compound	space group	method	excess enthalpy over a mechanical mixture of I$\bar{4}$3m Li$_{3}$BiO$_{4}$ and I$\bar{4}$3m Li$_{3}$TaO$_{4}$ [meV atom⁻¹]
Li12Ta3BiO16	R3m	DFT (r2SCAN)	1.132
Li$_{6}$TaBiO$_{8}$	#42	hybrid DFT (HSE06)	0.091